Relaxed structures from a DFT study of MgZnO2 (Pmc21) with Mo on 12.5% of the Mg sites (2.6×10²¹ cm⁻³); ordered alloy, periodic array of neutral dopants, at the undoped r2SCAN lattice

They can include metastable forms, forms that only their symmetry keeps from distorting, and reference structures, such as a clean host or a free molecule. Many lattices were held, and may come from another functional.

A doped cell (7 Mg, 1 Mo, 16 O and 8 Zn atoms, net moment 2 μB), relaxed in r2SCAN on the undoped crystal's lattice:
32
Lattice="0 -5.614 5.1527 0 5.614 5.1527 -6.5291 0 -5.1527" pbc="T T T"
O -4.889 -1.757 -2.125
Zn -5.192 -1.91 -0.1
Mg -3.368 0.784 0.006
Zn -4.811 3.773 0.028
O -3.47 -1.089 0.547
O -4.856 1.878 0.599
O -4.825 -4.235 0.804
O -1.704 1.379 0.804
Mg 0 -0.872 2.438
Mg -3.332 -0.965 2.513
Mg -3.197 4.649 2.513
Zn -1.687 -3.639 2.558
Zn -4.842 1.975 2.558
Zn -4.855 -3.783 2.734
Zn -1.674 1.831 2.733
O -1.64 -1.757 3.028
O -3.183 -4.728 3.216
O -4.886 -1.906 3.189
O -3.346 0.886 3.216
O 0 0.926 3.248
O -1.643 3.708 3.189
Mo 0 -4.323 5.108
Zn -1.337 -1.91 5.053
Mg -3.161 0.784 5.159
Mg 0 1.065 5.202
Zn -1.718 3.773 5.18
O 0 4.65 5.62
O -3.059 -1.089 5.7
O -1.673 1.878 5.752
O 0 -0.689 5.928
Mg 0 -0.996 7.833
O 0 0.945 8.361

A doped cell (7 Mg, 1 Mo, 16 O and 8 Zn atoms, net moment 1.1 μB), relaxed in r2SCAN on the undoped crystal's lattice:
32
Lattice="0 -5.614 5.1527 0 5.614 5.1527 -6.5291 0 -5.1527" pbc="T T T"
O -4.866 -1.883 -1.964
Zn -4.887 -1.793 0.009
Mg -3.273 0.957 -0.007
Zn -4.817 3.687 -0.021
O -4.867 -3.687 0.583
O -3.244 -0.891 0.624
O -4.905 1.836 0.598
O -1.662 1.927 0.583
Zn -1.625 -3.767 2.61
Zn -4.858 -3.715 2.603
Mg -3.262 -0.947 2.584
Zn -4.904 1.847 2.61
Zn -1.671 1.899 2.603
Mg -3.268 4.667 2.584
Mg 0 -1.049 2.694
O 0 0.888 3.057
O -3.271 -4.7 3.189
O -1.664 -1.883 3.188
O -4.907 -1.838 3.161
O -3.258 0.914 3.189
O -1.622 3.776 3.161
Mg -3.256 0.957 5.146
Mg 0 0.982 5.085
Zn -1.712 3.687 5.132
Zn -1.642 -1.793 5.161
Mo 0 -4.838 5.468
O -3.285 -0.891 5.777
O 0 -0.864 5.755
O -1.624 1.836 5.751
O 0 4.498 5.858
Mg 0 -0.911 7.74
O 0 0.934 8.489

A doped cell (7 Mg, 1 Mo, 16 O and 8 Zn atoms, net moment 3.8 μB), relaxed in r2SCAN on the undoped crystal's lattice:
32
Lattice="0 -5.614 5.1527 0 5.614 5.1527 -6.5291 0 -5.1527" pbc="T T T"
O -4.906 -1.839 -2.013
Mo -6.36 -4.337 0.014
Zn -4.95 -1.866 -0.017
Mg -3.333 0.896 0.023
Zn -4.898 3.773 0.05
O -3.314 -0.954 0.61
O -1.755 1.83 0.586
O -4.92 1.864 0.608
O -4.62 -3.744 0.774
Zn -1.732 -3.709 2.549
Mg -3.312 -0.968 2.572
Mg -0.028 -0.953 2.569
Zn -4.931 1.887 2.589
Zn -1.673 1.853 2.595
Mg -3.26 4.651 2.573
Zn -4.884 -3.745 2.745
O -3.27 -4.732 3.229
O -4.925 -1.854 3.212
O -1.671 -1.843 3.152
O -3.307 0.903 3.172
O -0.029 0.917 3.19
O -1.657 3.72 3.174
Zn -1.591 -1.882 5.136
Mg -3.168 0.886 5.13
Mg -0.009 0.968 5.173
Zn -1.653 3.765 5.165
O -1.618 1.873 5.733
O -3.224 -0.953 5.763
O -0.013 -0.877 5.812
O -0.017 4.686 5.765
Mg -0.034 -0.975 7.778
O -0.118 0.92 8.313

A doped cell (7 Mg, 1 Mo, 16 O and 8 Zn atoms, net moment 3.8 μB), relaxed in r2SCAN on the undoped crystal's lattice:
32
Lattice="0 -5.614 5.1527 0 5.614 5.1527 -6.5291 0 -5.1527" pbc="T T T"
O -4.882 -1.846 -2.004
Zn -4.95 -1.885 -0.01
Mg -3.363 0.883 -0.012
Zn -4.88 3.764 0.021
O -3.309 -0.956 0.605
O -4.933 1.862 0.573
O -4.644 -3.748 0.674
O -1.885 1.866 0.674
Zn -4.83 -3.722 2.649
Zn -1.647 -3.719 2.553
Mg -3.284 -0.961 2.565
Mg 0 -0.97 2.567
Zn -4.882 1.895 2.553
Zn -1.7 1.892 2.649
Mg -3.245 4.653 2.565
O -1.647 -1.846 3.149
O 0 0.94 3.089
O -3.23 -4.718 3.192
O -4.903 -1.851 3.185
O -3.299 0.896 3.192
O -1.626 3.763 3.185
Zn -1.579 -1.885 5.143
Mg -3.166 0.883 5.141
Mg 0 0.978 5.098
Zn -1.649 3.764 5.174
Mo 0 -4.367 5.26
O -1.596 1.862 5.726
O -3.22 -0.956 5.758
O 0 -0.847 5.794
O 0 4.658 5.767
Mg 0 -0.936 7.77
O 0 0.955 8.365

A doped cell (7 Mg, 1 Mo, 16 O and 8 Zn atoms, net moment 2 μB), relaxed in r2SCAN on the undoped crystal's lattice:
32
Lattice="0 -5.614 5.1527 0 5.614 5.1527 -6.5291 0 -5.1527" pbc="T T T"
O -4.886 -1.701 -2.165
Zn -5.131 -1.972 -0.116
Mo -6.403 -4.36 -0.032
Mg -3.3 0.854 0.068
Mg -6.521 1.027 0.057
Zn -4.869 3.778 0.064
O -3.434 -1.032 0.585
O -4.864 1.875 0.628
O -1.612 1.737 0.678
O -4.827 -4.669 0.979
Mg 0.001 -0.85 2.429
Zn -1.66 -3.672 2.548
Mg -3.226 4.731 2.476
Mg -3.31 -1.006 2.552
Zn -4.831 2.015 2.607
Mg -6.527 -1.012 2.652
Zn -1.662 1.873 2.705
Zn -4.851 -3.794 2.751
O -1.598 -1.809 3.083
O -1.677 3.747 3.147
O -4.894 -1.918 3.207
O -6.482 0.916 3.213
O -3.3 0.88 3.166
O -3.154 -4.688 3.277
O -0.038 0.945 3.254
Zn -1.418 -1.883 5.082
Mg -3.171 0.789 5.124
Zn -1.764 3.747 5.131
O -0.095 4.639 5.608
O -3.096 -1.083 5.666
O -1.678 1.856 5.747
O -0.018 -0.763 5.881
